At the rVV10 level, Li2HfCl6 in R-3 shows a formation energy of -2.06 eV per atom. At the MN15-L level, SnCo2Mn in Fm-3m, cubic (biaxial ε∥ = +3%, (001) plane) shows a magnetic moment of 1.51 μB per atom. As measured, unstrained SnCo2Mn (Fm-3m) has a saturation moment per atom of 1.27 μB. According to GW (G0W0 from HSE06), TiZrGeS6 in P3m1, trigonal has a calculated band gap of 1.23 eV. According to r²SCAN, InAgAuSn in P42/mmc, tetragonal has a volume of 21.1 Å³ per atom. According to GGA-PBEsol, Os2LuSi2 in I4/mmm, tetragonal has an elastic constant C33 of 291.5 GPa, an elastic constant C44 of 81.18 GPa, a highest zone-centre vibration of the computed cell of 470.8 cm⁻¹, a Poisson's ratio (Hill average) of 0.308, a longitudinal speed of sound in a polycrystal of 4.923 km/s and a transverse speed of sound in a polycrystal of 2.592 km/s. At the GGA-PBEsol level, ordered Ga0.5Al0.5N in P3m1, trigonal shows a lattice constant a of 3.146 Å, a lattice constant c of 5.096 Å, a density of 4.741 g/cm³, a mean distance to the nearest neighbour of 1.909 Å, a shortest distance from Al to its first shell of neighbours of 1.898 Å and a longest distance from Al to its first shell of neighbours of 1.906 Å. According to TASK, ordered Sc0.2Al0.8N in I4/m, tetragonal has a hole mass (harmonic mean over directions) of 0.500 m_e. According to PET-OMAD-S+D3(BJ) (machine-learned potential), Zn2MgO3 in P3m1, trigonal (biaxial ε∥ = +1%, (0001) plane) has a mean lattice thermal conductivity at 300 K of 34.34 W/(m K), a lattice thermal conductivity across the c axis at 300 K of 37.67 W/(m K), a lattice thermal conductivity along the c axis at 300 K of 27.70 W/(m K) and a mean lattice thermal conductivity at 300 K with a single isotope of each element of 37.02 W/(m K). At the HSE level, SnPb3S4 in R-3m, rhombohedral (biaxial ε∥ = +2.4%, (0001) plane) shows a calculated smallest direct gap of 0.620 eV, an energy relative to the unstrained cell of 7.872 meV/atom and a mean in-plane stress, positive in tension of 1.976 GPa. According to WC, HfNi2Si2 in I4/mmm has a density of states within about 0.2 eV of the Fermi level of 0.525 states/eV per atom. According to B3PW91, Cu2AgPS4 in Pmn21, orthorhombic has a calculated band gap of 2.77 eV. At the GGA-PBEsol level, Sc2MgSeSTe2 in P1, triclinic shows a formation energy of -1.13 eV per atom. According to GLLB-SC, AlGa3InAs2Sb3 in Cm, monoclinic (P = 3 GPa) has a calculated band gap of 0.79 eV. According to PBEsol+SOC, CdHf2C in R-3m, rhombohedral (remark: doubtful) has a mean Fermi velocity of 4.038 10⁵ m/s. According to LDA, BeRb3KP2 in R3m, rhombohedral has an electron effective mass of 0.29 electron masses. At the GGA-PBEsol level, Sc2BN3 in C2/m, monoclinic shows a formation energy of -1.11 eV per atom.